| Compound | Symmetry | Theory | Colour CIELAB (L*) | Colour CIELAB (a*) | Colour CIELAB (b*) | Colour CIELAB (C*) |
|---|---|---|---|---|---|---|
| AuSnSe4 | C2/m | r2SCAN+rVV10 | 80 | 0.00 | 7 | 7 |